We ran r²SCAN on the MgZn₂O₃ (010) surface in Cc, monoclinic (top layer MgZnO₂, then Zn₂O₂) and found that its specific surface energy is 1.33 J/m².